Simulation summary

At the r²SCAN level, Lu2Ru3Pt (space group R-3m) shows an electronic density of states near the Fermi level (within about 0.2 eV) of 0.634 states/eV per atom, a G_H of 70.99 GPa, an E_VRH of 189.6 GPa, a c11 of 294.5 GPa, a c12 of 182.5 GPa and a c13 of 119.2 GPa.

According to BEEF-vdW, PdSbSe (space group Pmn21, #31) has an electronic density of states near the Fermi level (within about 0.2 eV) of 0.508 states/eV per atom.